Computed values

r²SCAN run on Al2GaInN4 in Pm, No. 6, V_Al^0 center (site 2 of 2), cell size N_atoms = 32 finished: mean outward shift of the defect site's first shell of neighbours = 0.293 Å, largest shift of a host atom = 0.347 Å
PBE+D3(BJ) run on Se3TeW2 in P3m1, No. 156, P_Te center, 1-in-4 replacement finished: lattice constant a = 3.317 Å, lattice constant c = 12.90 Å, mean distance from the doped site to its 3 nearest neighbours = 2.423 Å, change in volume per atom = -1.836 %
r²SCAN+D3(BJ)-ATM run on Mg2O3Zn in P-3m1, No. 164, Cd_Zn center, 1-in-6 replacement (remark: doubtful: it includes the strain energy of another functional's geometry) finished: substitution energy = 1.13 eV
MACE-MPA-0 (machine-learned potential) run on GeLuO7ScSi in P1, No. 1 finished: volume = 12.7 Å³ per atom